Calculations on tetragonal CaPdGa$_2$Sn in I4mm, #107 with PET-OMat-S (machine-learned potential) yield a bulk modulus of 60 GPa.
With HSE, we obtain for rhombohedral Ge$_2$RuNbO$_6$ in R3, #146 (remark: doubtful) a calculated band gap of 0.30 eV.
Calculations on LaZnGa in Ima2 with MACE-MPA-0 (machine-learned potential) yield a bulk modulus of 52 GPa.
Calculations on hexagonal PdNiP in P$\bar{6}$2m, #189 with HSEsol yield a volume of 11.9 Å³/atom.
With HSE12s, we obtain for cubic Ca$_4$Sc$_6$O$_{13}$ in I$\bar{4}$3m, #217 (remark: without LO-TO splitting) a highest zone-center phonon frequency of 716 cm-1.
Calculations on Sc3C2 in C2/m with rVV10 yield a density of states within about 0.4 eV of the Fermi level of 0.434 states/eV per atom.
With GGA-PBEsol, we obtain for rhombohedral Hg$_2$Zn$_3$S$_2$Te$_3$ in R3m, #160 (+4.5% shear strain between [1-100] and [11-20]) (remark: doubtful: differences from other cells or methods may come from unequal k-meshes, smearings or other settings; without LO-TO splitting) a highest zone-center phonon frequency of 308 cm-1.
Calculations on orthorhombic MnCoPtAu in Pmmm, #47 with HSEsol (remark: not the ground state) yield a volume of 14.7 Å³/atom.
With MACE-MPA-0 (machine-learned potential), we obtain for K2AuBr2Cl2 in Cmmm a transverse speed of sound in a polycrystal of 1.284 km/s and an elastic Debye temperature of 131.9 K.
With GGA-PBEsol, we obtain for tetragonal Ti$_3$Ni$_2$Ga in P4/mmm, #123 a density of states within about 0.2 eV of the Fermi level of 1.085 states/eV per atom, a shear modulus (Hill average) of 44.97 GPa, a Young's modulus (Hill average) of 122.6 GPa, an elastic constant C11 of 179.5 GPa, an elastic constant C12 of 121.7 GPa and an elastic constant C13 of 135.4 GPa.
Calculations on orthorhombic ordered Na$_{1.75}$Li$_{0.25}$O in Imm2, #44 with HSE yield a volume of 15.3 Å³/atom.
Calculations on tetragonal HfRuTiSi$_2$ in I$\bar{4}$m2, #119 with GGA-PBEsol yield a formation energy of -0.70 eV/atom.
Calculations on triclinic AgCuIn$_2$Se$_2$S$_2$ in P1, #1 with AK13 yield a mean electron effective mass of 0.18 m_e.
With r²SCAN, we obtain for Ba2ZnCu in P4/mmm (on the lattice of Ba2AuCu) a calculated band gap of 0.00 eV.
With PET-MAD-S 1.6 (machine-learned potential), we obtain for tetragonal ordered Mg$_{0.2}$Hg$_{0.8}$S in I$\bar{4}$m2, #119 a volume of 25.4 Å³/atom.
Calculations on rhombohedral CuScTe$_2$ in R3m, #160 with GGA-PBEsol yield a calculated band gap of 0.25 eV.
With GGA-PBEsol, we obtain for Zr2N2Te in P63/mmc (at 5 GPa) a density of states within about 0.2 eV of the Fermi level of 0.108 states/eV per atom.
Calculations on monoclinic Sr$_2$BaPbTe$_4$ in P2/m, #10 with r²SCAN yield a hole mass (harmonic mean over directions) of 0.604 m_e.
With GGA-PBEsol, we obtain for monoclinic CsK$_2$RbAu$_2$P$_2$ in Pm, #6 (+2% biaxial strain in the (001) plane) (remark: without LO-TO splitting) a highest zone-center phonon frequency of 309 cm-1.
With MACE-MPA-0 (machine-learned potential), we obtain for rhombohedral PtAuAg$_2$ in R3m, #160 (remark: without LO-TO splitting) a highest zone-center phonon frequency of 151 cm-1.
Calculations on KGaGe in P63/mmc with EV93 yield a calculated smallest direct gap of 0.545 eV.
Calculations on Hf3TaP in Pm-3m with MACE-MPA-0 (machine-learned potential) yield a lowest optical phonon at the zone centre (negative if imaginary) of -75.79 cm⁻¹.
With GGA-PBEsol, we obtain for FeB-type HfSi in Pnma, #62 (+1.12% shear strain between [010] and [100]) a density of states within about 0.2 eV of the Fermi level of 0.222 states/eV per atom, an energy relative to the unstrained cell of 1.026 meV/atom and a shear stress of 1.761 GPa.
Calculations on monoclinic Hg$_2$MgZn$_3$S$_6$ in Cm, #8 (+6.75% shear strain between [001] and [010]) with PET-OMat-S (machine-learned potential) yield an energy relative to the unstrained cell of 6.913 meV/atom and a shear stress of 1.421 GPa.